neutral aqueous hydrolysis of InCl2(H2O)–SbH2 (a cluster mimicking InSb) at the In–Sb bond, hydrolysis in pure H₂O, 3 explicit waters in addition to the reactants / LC-ωPBE-D3(BJ)/SMD//B3LYP-D4 (remark: this method missed its lab check; includes the metal's uptake of water; the metal may hold too few waters) / Gibbs energy of the reactant complex relative to the separated reactants (25 °C) 1.0 kJ/mol / Gibbs energy of the first transition state relative to the separated reactants (H transfer, 25 °C) 100.7 kJ/mol / Gibbs energy of the intermediate relative to the separated reactants (with the bond whole and no new group other than water on the metal, 25 °C) 58.8 kJ/mol / Gibbs energy of the second transition state relative to the separated reactants (In-Sb breaks, 25 °C) 64.6 kJ/mol / Gibbs energy of the product complex relative to the separated reactants (25 °C) 58.9 kJ/mol
wet-etch step in which aqueous HF breaks the Ge-O bond of Ge(GeH3)3-OH (a cluster representing germanium), extra explicit H2O: 3, etchant: 1 mol/L, pathway: direct, no adduct / PBE0-D3(BJ)/SMD//B3LYP-D4 (remark: this method missed its lab check) / Gibbs energy of the reactant complex relative to the separated reactants (25 °C) 8.6 kJ/mol / Gibbs energy of the transition state relative to the separated reactants (Ge-F forms, Ge-O breaks and 4 H transfers, 25 °C) 77.1 kJ/mol / Gibbs energy of the product complex relative to the separated reactants (25 °C) 14.2 kJ/mol
wet-etch step in which HF in water breaks the Si-O bond of the SiO2 cluster model SiF3-OSiF3, 3 additional explicit water molecules, 1 M etchant, associative mechanism / ωB97M-V/SMD//B3LYP-D4 (remark: this method missed its lab check) / Gibbs energy of the reactant complex relative to the separated reactants (25 °C) 20.7 kJ/mol / Gibbs energy of the first transition state relative to the separated reactants (Si-F forms and 2 H transfers, 25 °C) 22.7 kJ/mol / Gibbs energy of the first intermediate relative to the separated reactants (adduct, 25 °C) -15.6 kJ/mol / Gibbs energy of the second transition state relative to the separated reactants (Si-O forms, 25 °C) -3.5 kJ/mol / Gibbs energy of the second intermediate relative to the separated reactants (adduct, 25 °C) -8.1 kJ/mol / Gibbs energy of the product complex relative to the separated reactants (25 °C) -1.5 kJ/mol
Si–C bond-breaking reaction of Si(CH2SiH3)F2-CH2SiH3 (a cluster modeling SiC or SiCO) with OH⁻ in water, 3 additional explicit water molecules, 1 M etchant, associative mechanism / ωB97M-V/C-PCM//B3LYP-D4 (remark: this method missed its lab check) / Gibbs energy of the reactant complex relative to the separated reactants (25 °C) 40.7 kJ/mol / Gibbs energy of the first transition state relative to the separated reactants (Si-O forms and H transfer, 25 °C) 41.0 kJ/mol / Gibbs energy of the intermediate relative to the separated reactants (adduct, 25 °C) -30.4 kJ/mol / Gibbs energy of the second transition state relative to the separated reactants (Si-C breaks and H transfer, 25 °C) 88.2 kJ/mol / Gibbs energy of the product complex relative to the separated reactants (25 °C) -107.7 kJ/mol
Si–O bond cleavage in SiH(OSiH3)2–OSiH3 (HSQ cluster model) by H3PO4 in aqueous solution, 3 additional explicit water molecules, 1 M etchant, associative mechanism / r²SCAN-D4/SMD//B3LYP-D4 (remark: this method missed its lab check) / Gibbs energy of the reactant complex relative to the separated reactants (25 °C) 30.5 kJ/mol / Gibbs energy of the first transition state relative to the separated reactants (Si-O forms, 25 °C) 70.5 kJ/mol / Gibbs energy of the intermediate relative to the separated reactants (adduct, 25 °C) 65.8 kJ/mol / Gibbs energy of the product complex relative to the separated reactants (25 °C) 22.2 kJ/mol
Si-F bond breaking on halogen-etched silicon with H2O as the attacking species (SiH2(SiH3)-F cluster, aq.), in neat water with 3 additional explicit waters, associative route / DLPNO-CCSD(T)/CBS//B3LYP-D4 plus ωB97M-V/SMD solvation (remark: this method missed its lab check) / Gibbs energy of the reactant complex relative to the separated reactants (25 °C) 23.5 kJ/mol / Gibbs energy of the first intermediate relative to the separated reactants (adduct, 25 °C) 23.0 kJ/mol / Gibbs energy of the second intermediate relative to the separated reactants (adduct, 25 °C) 82.1 kJ/mol / Gibbs energy of the product complex relative to the separated reactants (25 °C) 36.7 kJ/mol
Si–Si bond cleavage in SiH2(OH)-Si(SiH3)(GeH3)2 (SiGe cluster model) by H2O in aqueous solution, adduct-free direct route in pure H₂O, 3 explicit waters in addition to the reactants / LC-ωPBE-D3(BJ)/SMD//B3LYP-D4 (remark: this method missed its lab check) / Gibbs energy of the reactant complex relative to the separated reactants (25 °C) 15.0 kJ/mol / Gibbs energy of the first transition state relative to the separated reactants (Si-O forms, Si-Si breaks and 2 H transfers, 25 °C) 94.4 kJ/mol / Gibbs energy of the intermediate relative to the separated reactants (with the bond broken and a new group on the center, 25 °C) 75.9 kJ/mol / Gibbs energy of the second transition state relative to the separated reactants (H transfer, 25 °C) 71.2 kJ/mol / Gibbs energy of the product complex relative to the separated reactants (25 °C) -62.0 kJ/mol
the aqueous oxidation of the Ge-H bond of GeH(SiH3)F-H (a cluster model of SiGe) by H2O2, 3 further explicit waters, etchant at 1 mol/L, multistep oxidation / DLPNO-CCSD(T)/CBS//B3LYP-D4 plus ωB97M-V/SMD solvation (remark: this method missed its lab check) / Gibbs energy of the reactant complex relative to the separated reactants (25 °C) 31.4 kJ/mol / Gibbs energy of the intermediate relative to the separated reactants (adduct, 25 °C) 84.6 kJ/mol / Gibbs energy of the second transition state relative to the separated reactants (H-O forms, Ge-H breaks and O-O breaks, 25 °C) 148.2 kJ/mol / Gibbs energy of the product complex relative to the separated reactants (25 °C) -366.4 kJ/mol
aqueous cleavage of the Si-N bond of SiF3-NHSiH3 (a cluster model of silicon nitride) by water (helped by acetic acid), 3 additional explicit water molecules, 1 M etchant, associative mechanism / r²SCAN-D4/SMD//B3LYP-D4 (remark: this method missed its lab check) / Gibbs energy of the reactant complex relative to the separated reactants (25 °C) 18.5 kJ/mol / Gibbs energy of the first intermediate relative to the separated reactants (adduct, 25 °C) -0.7 kJ/mol / Gibbs energy of the second intermediate relative to the separated reactants (adduct, 25 °C) -0.5 kJ/mol / Gibbs energy of the third transition state relative to the separated reactants (2 H transfers, 25 °C) 6.7 kJ/mol / Gibbs energy of the third intermediate relative to the separated reactants (adduct, 25 °C) -18.5 kJ/mol / Gibbs energy of the product complex relative to the separated reactants (25 °C) -51.0 kJ/mol
HF-assisted hydrolysis of the B–F bond of [B(OH)2F-F]⁻ in aqueous solution, 3 extra explicit H2O, [etchant] = 1 M, dissociative mechanism / ωB97M-V/SMD//B3LYP-D4 (remark: this method missed its lab check) / Gibbs energy of the reactant complex relative to the separated reactants (25 °C) 14.7 kJ/mol / Gibbs energy of the first transition state relative to the separated reactants (B-F breaks and H transfer, 25 °C) 61.0 kJ/mol / Gibbs energy of the intermediate relative to the separated reactants (with the bond broken and nothing in its place, 25 °C) 36.0 kJ/mol / Gibbs energy of the second transition state relative to the separated reactants (B-O forms and H transfer, 25 °C) 46.2 kJ/mol / Gibbs energy of the product complex relative to the separated reactants (25 °C) 37.5 kJ/mol
In–N bond cleavage by aqueous HF in [In(OH)3–NH2]⁻ (a cluster model of InN in alkaline solution), extra explicit waters: 3, etchant: 1 M, path: new group binds to the metal first / DLPNO-CCSD(T)/CBS//B3LYP-D4 plus ωB97M-V/SMD solvation (remark: this method missed its lab check; includes the metal's uptake of water; the metal may hold too few waters) / Gibbs energy of the reactant complex relative to the separated reactants (25 °C) -80.2 kJ/mol / Gibbs energy of the first transition state relative to the separated reactants (In-F forms, 25 °C) -53.4 kJ/mol / Gibbs energy of the intermediate relative to the separated reactants (with the bond whole and a new group other than water on the metal, 25 °C) -93.8 kJ/mol / Gibbs energy of the second transition state relative to the separated reactants (In-N breaks, 25 °C) -57.7 kJ/mol / Gibbs energy of the product complex relative to the separated reactants (25 °C) -56.7 kJ/mol
F⁻-mediated splitting of GeH3-SiH3 (SiGe model cluster) at its Ge–Si bond under aqueous conditions, extra explicit H2O: 3, etchant: 1 mol/L, pathway: direct, no adduct / PBE0-D3(BJ)/SMD//B3LYP-D4 (remark: this method missed its lab check) / Gibbs energy of the reactant complex relative to the separated reactants (25 °C) 33.6 kJ/mol / Gibbs energy of the first intermediate relative to the separated reactants (with the bond broken and a new group on the center, 25 °C) 163.5 kJ/mol / Gibbs energy of the second intermediate relative to the separated reactants (with the bond broken and a new group on the center, 25 °C) 157.6 kJ/mol / Gibbs energy of the third transition state relative to the separated reactants (H transfer, 25 °C) 163.2 kJ/mol / Gibbs energy of the product complex relative to the separated reactants (25 °C) 57.7 kJ/mol
aqueous oxidation of the Si-H bond of SiH(SiH3)2-H (a cluster model of silicon) by H2O2 with HCl, 3 extra waters included explicitly, relative to the preassociated etchant at 1 M, single-step oxidation path / ωB97M-V/SMD//B3LYP-D4 (remark: this method missed its lab check) / Gibbs energy of the reactant complex relative to the separated reactants (25 °C) 31.9 kJ/mol / Gibbs energy of the product complex relative to the separated reactants (25 °C) -396.9 kJ/mol
neutral aqueous hydrolysis of Si(OH)3–OSiH3 (a cluster mimicking SiO2) at the Si–O bond, no further explicit waters, etchant at 1 mol/L, associative path / DLPNO-CCSD(T)/CBS//B3LYP-D4 plus ωB97M-V/SMD solvation (remark: this method missed its lab check) / Gibbs energy of the reactant complex relative to the separated reactants (25 °C) 10.2 kJ/mol / Gibbs energy of the first transition state relative to the separated reactants (Si-O forms, 25 °C) 106.5 kJ/mol / Gibbs energy of the intermediate relative to the separated reactants (adduct, 25 °C) 101.5 kJ/mol / Gibbs energy of the second transition state relative to the separated reactants (Si-O breaks and H transfer, 25 °C) 152.6 kJ/mol / Gibbs energy of the product complex relative to the separated reactants (25 °C) 32.4 kJ/mol
wet-etch step in which HF in water breaks the Sn-O bond of the SnO2 cluster model Sn(OH)3-OSn(OH)3, extra explicit waters: 3, etchant: 1 M, path: new group binds to the metal first / r²SCAN-D4/SMD//B3LYP-D4 (remark: this method missed its lab check; includes the metal's uptake of water; the metal may hold too few waters; forms with a further bridge, which can be much lower, were left out) / Gibbs energy of the reactant complex relative to the separated reactants (25 °C) -85.5 kJ/mol / Gibbs energy of the first transition state relative to the separated reactants (Sn-F forms and 2 H transfers, 25 °C) -63.9 kJ/mol / Gibbs energy of the intermediate relative to the separated reactants (with the bond whole and a new group other than water on the metal, 25 °C) -124.1 kJ/mol / Gibbs energy of the second transition state relative to the separated reactants (Sn-O breaks, 25 °C) -75.7 kJ/mol / Gibbs energy of the product complex relative to the separated reactants (25 °C) -95.1 kJ/mol
cleavage of the Si–N bond of the silicon nitride cluster model Si(NH2)2F-NHSiH3 by HF in aqueous solution, 6 additional explicit water molecules, 1 M etchant, associative mechanism / r²SCAN-D4/SMD//B3LYP-D4 (remark: this method missed its lab check) / Gibbs energy of the reactant complex relative to the separated reactants (25 °C) 8.1 kJ/mol / Gibbs energy of the first transition state relative to the separated reactants (Si-F forms, 25 °C) 19.7 kJ/mol / Gibbs energy of the first intermediate relative to the separated reactants (adduct, 25 °C) -40.4 kJ/mol / Gibbs energy of the second transition state relative to the separated reactants (Si-O forms, 25 °C) 6.3 kJ/mol / Gibbs energy of the second intermediate relative to the separated reactants (adduct, 25 °C) -12.1 kJ/mol / Gibbs energy of the third intermediate relative to the separated reactants (adduct, 25 °C) -32.8 kJ/mol